Within optB88-vdW on rev-vdW-DF2 geometries, an ordered monolayer of the alkyne C14H26 (R-C≡CH → RCC* + ½ H2, R = dodecyl) on bare Pt(111) (4.28 molecules per nm², 2 per cell) (remark: not checked against measurements) is found to have a reaction energy per molecule (from the uncoated surface and the gas, negative if favourable) of -2.35 eV.
Within ωB97M-V/SMD//B3LYP-D4, the second transition state in the aqueous cleavage of the Si-N bond of Si(NHSiH3)2(OH)-NHSiH3 (a cluster model of silicon nitride) by H2O2 (keeping its O-O bond) (3 further explicit waters, etchant at 1 mol/L, associative path; at this point: Si-N breaks) is found to have a Si-N Wiberg bond order (bond to the leaving group) of 0.18, an intrinsic atomic orbital charge on the central Si of 1.78 e and an intrinsic atomic orbital charge on the leaving N of -0.98 e.
Within hybrid DFT (HSE06), a La–Y defect pair (La(Hf)–Y(Hf)) in ferroelectric orthorhombic HfO2 (lowest-energy structure taken separately for each charge) (remark: the pair may not be bound; not checked against measurements) is found to have a lowest principal value of the elastic dipole (positive if it expands the crystal) (charge -2, Fermi level at the valence band top) of 23.8 eV, a middle principal value of the elastic dipole (positive if it expands the crystal) (charge -2, Fermi level at the valence band top) of 29.5 eV and a highest principal value of the elastic dipole (positive if it expands the crystal) (charge -2, Fermi level at the valence band top) of 40.3 eV.
Within DFT (r2SCAN), cleavage along the (310) plane of Si in Fd-3m, No. 227 (atoms of one plane partitioned between the two half-crystals) (remark: this cut was chosen for its relaxed work, and a flat one may break fewer bonds) is found to have a traction (at a rigid opening of 0.15 Å) of 12.4 GPa, a traction (at a rigid opening of 0.3 Å) of 21.6 GPa, a traction (at a rigid opening of 0.45 Å) of 27.9 GPa, a traction (at a rigid opening of 0.6 Å) of 31.7 GPa, a traction (at a rigid opening of 0.76 Å) of 33.2 GPa and a traction (at a rigid opening of 0.8 Å) of 33.2 GPa.